Simulation summary

With r²SCAN-L, we obtain for In5P3As2 [R-3m] an electronic density of states near the Fermi level (within about 0.2 eV) of 0.481 states/eV per atom.